{"compound": "Bi2Rh3Te", "space_group": "Cmcm, orthorhombic", "method": "r2SCAN", "D_calc [g/cm^3]": 11.44, "energy relative to the most stable decomposition products [meV/atom]": 31, "cohesive energy [eV/atom]": 4.10, "DOS at the Fermi level [per eV per atom]": 0.58}
{"compound": "SrTeSe3", "space_group": "P212121", "method": "r2SCAN+rVV10", "D_calc [g/cm^3]": 5.46, "energy relative to the most stable decomposition products [meV/atom]": 17, "cohesive energy [eV/atom]": 3.49}